BiAlO3 (11-20) on LaGaO3 (001) by r2SCAN+rVV10 with HSE06 band edges -> valence band offset ΔEv (positive if lower in LaGaO3) 0.341 eV, conduction band offset ΔEc (positive if lower in LaGaO3) -1.48 eV
Fm-3m NaCl(100) on Fm-3m BaS(100) by r2SCAN+rVV10 with HSE06 band edges -> valence band offset ΔEv (positive if lower in BaS) -2.51 eV, conduction band offset ΔEc (positive if lower in BaS) 1.11 eV
LiZnN (100) on BeS (100), lattice match 2 by r2SCAN+rVV10 with HSE06 band edges -> valence band offset ΔEv (positive if lower in BeS) 1.49 eV, conduction band offset ΔEc (positive if lower in BeS) -0.691 eV
SrSe (100) on BaS (100) by r2SCAN+rVV10 with HSE06 band edges -> valence band offset ΔEv (positive if lower in BaS) 0.512 eV, conduction band offset ΔEc (positive if lower in BaS) 0.386 eV
La2Hf2O7 (110) on AlP (110) by r2SCAN+rVV10 with HSE06 band edges -> valence band offset ΔEv (positive if lower in AlP) -2.21 eV, conduction band offset ΔEc (positive if lower in AlP) 1.43 eV
P4/nmm WO3(001) on P42/mbc SeO2(100) by r2SCAN+rVV10 with HSE06 band edges -> valence band offset ΔEv (positive if lower in SeO2) 0.330 eV, conduction band offset ΔEc (positive if lower in SeO2) -3.02 eV
SnS2 (0001) on Ag2GeS3 (100) by r2SCAN+rVV10 with HSE06 band edges -> valence band offset ΔEv (positive if lower in Ag2GeS3) -1.19 eV, conduction band offset ΔEc (positive if lower in Ag2GeS3) -0.527 eV
SrCO3 (101) on BaS (100) by r2SCAN+rVV10 with HSE06 band edges -> valence band offset ΔEv (positive if lower in BaS) -2.27 eV, conduction band offset ΔEc (positive if lower in BaS) 1.07 eV
BaSe (100) on Sr4P2O (001), lattice match 2 by r2SCAN+rVV10 with HSE06 band edges -> valence band offset ΔEv (positive if lower in Sr4P2O) -1.24 eV, conduction band offset ΔEc (positive if lower in Sr4P2O) -0.474 eV
Sr2GeSe4 (100) on SiC (110) (F-43m) by r2SCAN+rVV10 with HSE06 band edges -> valence band offset ΔEv (positive if lower in SiC) -0.119 eV, conduction band offset ΔEc (positive if lower in SiC) 0.290 eV
AlAs (111)A on hexagonal CdS (10-10) by r2SCAN+rVV10 with HSE06 band edges -> valence band offset ΔEv (positive if lower in CdS) 1.23 eV, conduction band offset ΔEc (positive if lower in CdS) 1.02 eV
BaMg2As2 (0001) on trigonal La2O3 (0001) by r2SCAN+rVV10 with HSE06 band edges -> valence band offset ΔEv (positive if lower in La2O3) 2.65 eV, conduction band offset ΔEc (positive if lower in La2O3) -1.05 eV
K2S (110) on As2Se3 (010) by r2SCAN+rVV10 with HSE06 band edges -> valence band offset ΔEv (positive if lower in As2Se3) -0.511 eV, conduction band offset ΔEc (positive if lower in As2Se3) 0.880 eV
LaOCl (001) on hexagonal CdS (10-10) by r2SCAN+rVV10 with HSE06 band edges -> valence band offset ΔEv (positive if lower in CdS) -1.30 eV, conduction band offset ΔEc (positive if lower in CdS) 2.11 eV
Pnma GdAlO3(001) on P2/c GdTaO4(001) by r2SCAN+rVV10 with HSE06 band edges (remark: 4f levels left out) -> valence band offset ΔEv (positive if lower in GdTaO4) 0.271 eV, conduction band offset ΔEc (positive if lower in GdTaO4) 1.51 eV
R-3m SrCN2(01-12) on F-43m GaAs(110) by r2SCAN+rVV10 with HSE06 band edges -> valence band offset ΔEv (positive if lower in GaAs) -2.67 eV, conduction band offset ΔEc (positive if lower in GaAs) 0.431 eV
SnO2 (110) on Ag2SiS3 (001) by r2SCAN+rVV10 with HSE06 band edges -> valence band offset ΔEv (positive if lower in Ag2SiS3) -2.48 eV, conduction band offset ΔEc (positive if lower in Ag2SiS3) -2.14 eV
I-42m Zr3GeO8(001) on Pnma Sr2Ge(100) by r2SCAN+rVV10 with HSE06 band edges -> valence band offset ΔEv (positive if lower in Sr2Ge) -3.28 eV, conduction band offset ΔEc (positive if lower in Sr2Ge) 1.65 eV
SnO2 (100) on SnSe2 (0001) by r2SCAN+rVV10 with HSE06 band edges -> valence band offset ΔEv (positive if lower in SnSe2) -2.05 eV, conduction band offset ΔEc (positive if lower in SnSe2) -0.470 eV
t-ZrO2 (001) on K2PtS2 (001) by r2SCAN+rVV10 with HSE06 band edges -> valence band offset ΔEv (positive if lower in K2PtS2) -4.87 eV, conduction band offset ΔEc (positive if lower in K2PtS2) -1.58 eV
LiI (100) on As2Se3 (010) by r2SCAN+rVV10 with HSE06 band edges -> valence band offset ΔEv (positive if lower in As2Se3) -0.502 eV, conduction band offset ΔEc (positive if lower in As2Se3) 2.50 eV
Pca21 ZrO2(100) on Pnna GeAsSe(001) by r2SCAN+rVV10 with HSE06 band edges -> valence band offset ΔEv (positive if lower in GeAsSe) -1.67 eV, conduction band offset ΔEc (positive if lower in GeAsSe) 1.55 eV
F-43m GaN(110) on P41212 TeO2(101) by r2SCAN+rVV10 with HSE06 band edges -> valence band offset ΔEv (positive if lower in TeO2) 0.990 eV, conduction band offset ΔEc (positive if lower in TeO2) -0.132 eV
NaCl (100) on RuSb2 (010) by r2SCAN+rVV10 with HSE06 band edges -> valence band offset ΔEv (positive if lower in RuSb2) -2.43 eV, conduction band offset ΔEc (positive if lower in RuSb2) 3.74 eV